Computed values

When rhombohedral Ba<sub>3</sub>Lu<sub>4</sub>O<sub>9</sub> [R32] is calculated with r2SCAN meta-GGA, the misfit strain for the best symmetry-preserving match to Si(111) is 11.1 %, the minimum coincidence cell area A<sub>min</sub> on Si(111) (misfit ≤ 2%) is 90 Å², the epitaxial strain on Si(111) (best simple symmetry-preserving lattice match) is 11.1 % and the in-plane strain for the best simple epitaxial match to the silicon (111) substrate is 11.1 %.

We ran r2SCAN meta-GGA on Mn5Ge3 [P63/mcm] and found that its misfit strain for the best symmetry-preserving match to Si(111) is 7.1 %, its minimum coincidence cell area A<sub>min</sub> on Si(111) (misfit ≤ 2%) is 231 Å², its epitaxial strain on Si(111) (best simple symmetry-preserving lattice match) is 7.1 % and its in-plane strain for the best simple epitaxial match to the silicon (111) substrate is 7.1 %.